Within r2SCAN, hexagonal Nb₃AlB₈ (P6/mmm) is found to have a width of the energy range where the principal components of Re ε differ in sign of 0.00 eV and an avg. Im ε_inter for λ from 800 to 2500 nm of 40.
rhombohedral Pd₂CuSi₄ (R3̄m) was studied in r2SCAN, where its width of the energy range where the principal components of Re ε differ in sign equals 0.00 eV and its avg. Im ε_inter for λ from 800 to 2500 nm equals 34.
tetragonal Ca₅PdPt₂ (I4/mcm) was studied in r2SCAN, where its width of the energy range where the principal components of Re ε differ in sign equals 0.00 eV and its avg. Im ε_inter for λ from 800 to 2500 nm equals 30.
Within r2SCAN, monoclinic YAu₂Sn₂ (P2₁/m) is found to have a width of the energy range where the principal components of Re ε differ in sign of 0.00 eV and an avg. Im ε_inter for λ from 800 to 2500 nm of 44.
tetragonal YNi₂Al₂ (P4/nmm) was studied in r2SCAN, where its width of the energy range where the principal components of Re ε differ in sign equals 0.00 eV and its avg. Im ε_inter for λ from 800 to 2500 nm equals 30.
Within r2SCAN, tetragonal La₂RhSn₈ (P4/mmm) is found to have a width of the energy range where the principal components of Re ε differ in sign of 0.00 eV and an avg. Im ε_inter for λ from 800 to 2500 nm of 68.
orthorhombic Ca₇Rh₂Au₂ (Imm2) was studied in r2SCAN, where its width of the energy range where the principal components of Re ε differ in sign equals 0.00 eV and its avg. Im ε_inter for λ from 800 to 2500 nm equals 33.
tetragonal Mg₂Ag₂Sn (P4/mbm) was studied in r2SCAN, where its width of the energy range where the principal components of Re ε differ in sign equals 0.00 eV and its avg. Im ε_inter for λ from 800 to 2500 nm equals 63.
orthorhombic Ba₃Pd₃Zn₈ (Immm) was studied in r2SCAN, where its width of the energy range where the principal components of Re ε differ in sign equals 0.00 eV and its avg. Im ε_inter for λ from 800 to 2500 nm equals 36.
Within r2SCAN, Rh2AuIn4 (R-3m) is found to have a width of the energy range where the principal components of Re ε differ in sign of 0.00 eV and an avg. Im ε_inter for λ from 800 to 2500 nm of 41.
Within r2SCAN, tetragonal SrNi₄Sn₂ (I4/mcm) is found to have a width of the energy range where the principal components of Re ε differ in sign of 0.00 eV and an avg. Im ε_inter for λ from 800 to 2500 nm of 32.
Mg5Au3In (P63/mcm) was studied in r2SCAN, where its width of the energy range where the principal components of Re ε differ in sign equals 0.00 eV and its avg. Im ε_inter for λ from 800 to 2500 nm equals 57.
tetragonal Fe₃Co (P4/mmm) was studied in r2SCAN, where its width of the energy range where the principal components of Re ε differ in sign equals 0.00 eV and its avg. Im ε_inter for λ from 800 to 2500 nm equals 25.
monoclinic AgIn₄Bi (C2/m) was studied in r2SCAN, where its width of the energy range where the principal components of Re ε differ in sign equals 0.00 eV and its avg. Im ε_inter for λ from 800 to 2500 nm equals 81.
Within r2SCAN, tetragonal Sr₂Pd₄Ga₃Sn (P4̄m2) is found to have a width of the energy range where the principal components of Re ε differ in sign of 0.00 eV and an avg. Im ε_inter for λ from 800 to 2500 nm of 44.
Within r2SCAN, orthorhombic FeCoNiIr (Pmmm) is found to have a width of the energy range where the principal components of Re ε differ in sign of 0.00 eV and an avg. Im ε_inter for λ from 800 to 2500 nm of 36.
Within r2SCAN, tetragonal BaPt₂Zn₉ (I4₁/amd) is found to have a width of the energy range where the principal components of Re ε differ in sign of 0.00 eV and an avg. Im ε_inter for λ from 800 to 2500 nm of 53.
orthorhombic La₃Cu₃Ga (Cmcm) was studied in r2SCAN, where its width of the energy range where the principal components of Re ε differ in sign equals 0.00 eV and its avg. Im ε_inter for λ from 800 to 2500 nm equals 53.
Ca3Ag4Ga4 (Immm) was studied in r2SCAN, where its width of the energy range where the principal components of Re ε differ in sign equals 0.00 eV and its avg. Im ε_inter for λ from 800 to 2500 nm equals 35.
Within r2SCAN, orthorhombic CaAg₃In₂ (Cmcm) is found to have a width of the energy range where the principal components of Re ε differ in sign of 0.00 eV and an avg. Im ε_inter for λ from 800 to 2500 nm of 45.
Within r2SCAN, Cu6AuGe2 (Immm) is found to have a width of the energy range where the principal components of Re ε differ in sign of 0.00 eV and an avg. Im ε_inter for λ from 800 to 2500 nm of 50.
monoclinic Pd₄Pt₃Ga (C2/m) was studied in r2SCAN, where its width of the energy range where the principal components of Re ε differ in sign equals 0.00 eV and its avg. Im ε_inter for λ from 800 to 2500 nm equals 52.
Y4Ni3Al (Pmm2) was studied in r2SCAN, where its width of the energy range where the principal components of Re ε differ in sign equals 0.00 eV and its avg. Im ε_inter for λ from 800 to 2500 nm equals 42.
Within r2SCAN, tetragonal Zr₂Pt₂Al (P4/mbm) is found to have a width of the energy range where the principal components of Re ε differ in sign of 0.00 eV and an avg. Im ε_inter for λ from 800 to 2500 nm of 36.